LaYTl2S4 [P2/m] / r²SCAN / average distance from S to its 6 nearest neighbors: 3.051 Å